First-principles data

Ta<sub>2</sub>Ni<sub>3</sub>CuGa<sub>2</sub> (space group #224)
functional: r2SCAN
magnetic moment per atom: 0.00 μ_B/atom

Fe<sub>2</sub>GaIrO<sub>6</sub> (space group #73)
functional: r2SCAN+U
maximum atomic magnetic moment μ<sub>max</sub>: 3.92 μ_B
magnetization: 0.00 T
energetic preference for ferromagnetism over the lowest-lying alternative ordering: -77.8 meV per magnetic atom

MgTaO (space group #129)
functional: r2SCAN
magnetic moment per atom: 0.00 μ_B/atom

Ba<sub>3</sub>Fe<sub>2</sub>Sc<sub>2</sub>Nb<sub>2</sub>As<sub>2</sub>N<sub>6</sub>S (space group #139)
functional: r2SCAN
maximum atomic magnetic moment μ<sub>max</sub>: 2.82 μ_B
magnetization: 0.00 T
abs(P(E<sub>F</sub>)): 0.00 %
energetic preference for ferromagnetism over the lowest-lying alternative ordering: -345.1 meV per magnetic atom